Computed values

crystal & space group & case & theory & computed lowest direct band-gap energy E_dir [eV] \\
\hline
KLiTe & No. 129 & at 2 GPa & GW (G0W0@PBEsol) & 4.158 \\
BeHgS2 & No. 160 & uniaxial strain ∥ [0001]: +2.4% & LAK & 1.085 \\